DFT results

At the r2SCAN level, In3 Mg1 Sr2 in Cm, No. 8 shows a permittivity at 633 nm (ε1) of -4.7 and a permittivity at 633 nm (ε2) of 27.

According to r2SCAN, Ta3Mo2B6 in Cmmm has a permittivity at 633 nm (ε1) of -3.3 and a permittivity at 633 nm (ε2) of 20.

At the r2SCAN level, Co1 Ir1 Ti2 Y1 in I4mm, No. 107 shows a permittivity at 633 nm (ε1) of 3.7 and a permittivity at 633 nm (ε2) of 19.

At the r2SCAN level, Sc3HfAl8 in P3m1 shows a permittivity at 633 nm (ε1) of 2.2 and a permittivity at 633 nm (ε2) of 30.

According to r2SCAN, Ca2 Ga2 Si1 in C2/m, No. 12 has a permittivity at 633 nm (ε1) of 7.3 and a permittivity at 633 nm (ε2) of 17.

According to r²SCAN+rVV10, Ir1 N1 Sr2 in P4/mmm, No. 123 has a permittivity at 633 nm (ε1) of 0.30 and a permittivity at 633 nm (ε2) of 8.2.

At the r²SCAN+rVV10 level, In2 Sc3 Se6 in C2/m, No. 12 shows a permittivity at 633 nm (ε1) of 10 and a permittivity at 633 nm (ε2) of 4.4.

According to r2SCAN, Ag3 Ga4 Pd1 Sr2 in P4̄m2, No. 115 has a permittivity at 633 nm (ε1) of -16 and a permittivity at 633 nm (ε2) of 11.

According to r2SCAN, Al3 Mn4 W1 in P4/mmm, No. 123 has a permittivity at 633 nm (ε1) of 4.3 and a permittivity at 633 nm (ε2) of 24.

At the r2SCAN level, CaAu in Cmcm shows a permittivity at 633 nm (ε1) of -5.7 and a permittivity at 633 nm (ε2) of 6.7.

According to r2SCAN, Hf1 Ir2 Si2 in I4/mmm, No. 139 has a permittivity at 633 nm (ε1) of -0.58 and a permittivity at 633 nm (ε2) of 16.

According to r2SCAN, Ti2V2Al in I4/mmm has a permittivity at 633 nm (ε1) of 5.5 and a permittivity at 633 nm (ε2) of 28.

At the r2SCAN level, Al4 Au4 Ba3 in I4̄3m, No. 217 shows a permittivity at 633 nm (ε1) of -3.9 and a permittivity at 633 nm (ε2) of 13.

At the r2SCAN level, Mg6AgIn2 in C2/m shows a permittivity at 633 nm (ε1) of -32 and a permittivity at 633 nm (ε2) of 19.

At the r2SCAN level, K2PaTeO6 in P4mm shows a permittivity at 633 nm (ε1) of 4.5 and a permittivity at 633 nm (ε2) of 0.05.

According to r2SCAN, Mn1 Rh1 Si1 in P6̄2m, No. 189 has a permittivity at 633 nm (ε1) of 4.5 and a permittivity at 633 nm (ε2) of 17.

According to r2SCAN, Ga1 Mn2 V2 in I4mm, No. 107 has a permittivity at 633 nm (ε1) of 12 and a permittivity at 633 nm (ε2) of 24.

According to r2SCAN, Ca1 Cu6 Ga4 in P6̄m2, No. 187 has a permittivity at 633 nm (ε1) of -14 and a permittivity at 633 nm (ε2) of 14.

According to r2SCAN, Ni4Rh in I4/mmm has a permittivity at 633 nm (ε1) of -18 and a permittivity at 633 nm (ε2) of 24.

At the r2SCAN level, TaNb14Sn in P4/mmm shows a permittivity at 633 nm (ε1) of -9.3 and a permittivity at 633 nm (ε2) of 20.

According to r2SCAN, Cu2Si2AsP3 in C2 has a permittivity at 633 nm (ε1) of 0.16 and a permittivity at 633 nm (ε2) of 3.3.

At the r²SCAN+rVV10 level, Sc1 Te1 Y2 in Amm2, No. 38 shows a permittivity at 633 nm (ε1) of -2.8 and a permittivity at 633 nm (ε2) of 18.

At the r2SCAN level, Ni1 Si1 Zn1 in P4/nmm, No. 129 shows a permittivity at 633 nm (ε1) of -4.5 and a permittivity at 633 nm (ε2) of 12.

According to r2SCAN, Ca2 In3 Mg1 Rh2 in Cm, No. 8 has a permittivity at 633 nm (ε1) of -6.3 and a permittivity at 633 nm (ε2) of 13.